Simulation summary

1. NbMo3As6 [Cm], neutral Nb-on-Mo antisite (Nb(Mo)) (next to 6 As, 3 Mo and 2 Nb), supercell size: 30 atoms, reference: pure elements: optB88-vdW (remark: doubtful: it includes the strain energy of another functional's geometry) formation enthalpy -0.41 eV
2. AgInSe2O8 [C2/m], neutral O vacancy (V(O)) (site 1 of 3), supercell size: 36 atoms, reference: pure elements: SevenNet-l3i5 (machine-learned potential) formation enthalpy 0.66 eV
3. CdCN2 [R-3m], Cd-site Cr (Cr(Cd)), 1/8 substitution: PBEsol+SOC total spin magnetic moment of the cell 4.001 μ_B, largest local spin magnetic moment μ_spin 3.470 μ_B, maximum magnitude of the site-projected orbital moment 0.042 μ_B
4. Zr5C3Sn2 [C2/m], B substituting for C (site 2 of 2), 1 in 9: HSE06 DOS within ~0.4 eV of E_F 0.241 states/eV per atom
5. Pb8S4Se3Te [P-1], neutral Te-on-S antisite (Te(S)) (site 1 of 2), supercell size: 32 atoms, reference: pure elements: SCAN+rVV10 (remark: doubtful: it includes the strain energy of another functional's geometry) formation enthalpy 0.61 eV
6. TlIn3Cu2Cl4Br4 [Amm2]: PET-OMAD-S (machine-learned potential) formation energy from the elements -0.68 eV per atom
7. MgScHf [P4/nmm], (100) surface plane, slab thickness = 11.1 Å: WC calculated energy gap 0.00 eV
8. C3Sn3Si2 [Cm]: HSE06 hole effective mass (harmonic mean over directions) 0.296 mₑ
9. Z phase (NbCrN), N-site B (B(N)), 1/8 substitution: PBEsol DOS within ~0.4 eV of E_F 0.421 states/eV per atom
10. W4S7Te [Pm], S-site I (I(S)) (site 6 of 7), 1/28 substitution: optB88-vdW (remark: doubtful: it includes the strain energy of another functional's geometry) ΔE_sub 2.72 eV
11. Ba5Sr4 [I4/mmm], (100) surface plane, slab thickness = 21.5 Å: r2SCAN electron work function 2.35 eV
12. AgInSiSe4 [I-4], Ag-site Cd (Cd(Ag)), with 20% cadmium: TM calculated largest gap near E_F 1.365 eV, calculated HOMO-LUMO gap 0.000 eV
13. NaHgSe [C2/m], (010) surface, 10.7 Å film: r2SCAN ionization energy 5.06 eV
14. α-W, substitutional Pb dopant (Pb(W)), 1/54 substitution: LDA (remark: doubtful) DOS within ~0.4 eV of E_F 0.546 states/eV per atom
15. Ba2CaUO6 [P2_1/c], (010) surface plane, slab thickness = 6.1 Å: r2SCAN electron affinity χ 3.12 eV
16. LaNbO4 [Cmc21], (110) surface, 7.6 Å film: SCAN+rVV10 (remark: doubtful: it includes the strain energy of another functional's geometry) surface formation energy 1.09 J/m2